In4As3P (space group P-43m), (331)-oriented surface | r2SCAN+rVV10 (remark: may be polar) | specific surface energy 0.89 J m-2
PdPt4 (space group I4/m), (110) surface | DFT (r2SCAN) | specific surface energy 2.00 J m-2
Tb2PtAl4Si2 (space group I4/mmm), (103)-oriented surface | DFT (r2SCAN) | specific surface energy 1.43 J m-2
Hf3Co8Ga (space group R-3m), (10-11)-oriented surface | DFT (r2SCAN) | specific surface energy 2.36 J m-2
SrMg2Ga2N4 (space group P4/m), (120) surface | DFT (r2SCAN) (remark: may be polar) | specific surface energy 1.41 J m-2
KBaAsO4 (space group Pnma), (101)-oriented surface | DFT (r2SCAN) | specific surface energy 0.52 J m-2
BeSiAsP (space group Cc), (221)-oriented surface | r2SCAN+rVV10 | specific surface energy 1.31 J m-2
Li2Sn2Se3 (space group P2_1/c), (100)-oriented surface | r2SCAN+rVV10 | specific surface energy 0.22 J m-2
HoZrSb (space group I4/mmm), (001)-oriented surface | r2SCAN+rVV10 | specific surface energy 1.08 J m-2
Hf3CP (space group Cmcm), (021)-oriented surface | DFT (r2SCAN) | specific surface energy 2.25 J m-2
ScRhSb (space group F-43m), (331)-oriented surface | DFT (r2SCAN) | specific surface energy 1.33 J m-2
Cs12Hg11GeSb12Se36 (space group Cm), (001)-oriented surface | DFT (r2SCAN) | specific surface energy 0.21 J m-2
Li2HgSiSe4 (space group Pmn21), (010) surface | r2SCAN+rVV10 | specific surface energy 0.31 J m-2
K4UO5 (space group P-1), (001)-oriented surface | DFT (r2SCAN) | specific surface energy 0.45 J m-2
Ge7Si (space group P-43m), (100)-oriented surface | DFT (r2SCAN) | specific surface energy 1.16 J m-2
huttonite (ThSiO4), (110)-oriented surface | DFT (r2SCAN) | specific surface energy 0.79 J m-2
MgZn15Si8O40 (space group P1), (111)-oriented surface | DFT (r2SCAN) (remark: may be polar) | specific surface energy 1.05 J m-2
Zr5Sb3S (space group P6_3/mcm), (10-12)-oriented surface | DFT (PBEsol) | specific surface energy 1.33 J m-2
Mg3Pt (space group P6_3cm), (11-21)-oriented surface | DFT (r2SCAN) | specific surface energy 1.04 J m-2
Li6Ba2Mg (space group C2/m), (11-2)-oriented surface | r2SCAN+rVV10 | specific surface energy 0.49 J m-2
PaZr2 (space group P6/mmm), (11-20)-oriented surface | r2SCAN+rVV10 (remark: perhaps lowered by a distortion) | specific surface energy 1.71 J m-2
MgCd2Te2S (space group Cmc2_1), (100)-oriented surface | r2SCAN+rVV10 | specific surface energy 0.37 J m-2
Li4Zr3O8 (space group P2/c), (100) surface | DFT (r2SCAN) | specific surface energy 1.15 J m-2
KPbVO4 (space group Pnma), (011)-oriented surface | DFT (PBEsol) | specific surface energy 0.33 J m-2
Ru3Al2Ge (space group Cmmm), (010)-oriented surface | DFT (r2SCAN) | specific surface energy 2.08 J m-2
GaN, (11-20)-oriented surface | DFT (r2SCAN) | specific surface energy 1.96 J m-2
Sc6Ru7Ga16 (space group Fm-3m), (100)-oriented surface | r2SCAN+rVV10 | specific surface energy 1.80 J m-2
V2MoRe (space group Fm-3m), (331)-oriented surface | DFT (r2SCAN) | specific surface energy 3.47 J m-2
MoPd (space group Pmma), (001) surface | DFT (r2SCAN) | specific surface energy 2.11 J m-2
Th3RuTe2 (space group Cmcm), (111)-oriented surface | r2SCAN+rVV10 | specific surface energy 1.12 J m-2
Ag16Ta15MoO48 (space group P1), (110)-oriented surface | DFT (r2SCAN) | specific surface energy 1.23 J m-2
TlCu4S3 (space group P4/mmm), (103)-oriented surface | DFT (PBEsol) (remark: perhaps lowered by a distortion) | specific surface energy 0.25 J m-2